compound; space group; functional; remark; Ag₃TeSe₃Br–Au₃TeSe₃Br mixing energy (R3m endmembers as reference) [meV atom⁻¹]
monoclinic AgAu₂TeSe₃Br; No. 8; HISS; doubtful: it includes the strain energy of another functional's geometry; -2.888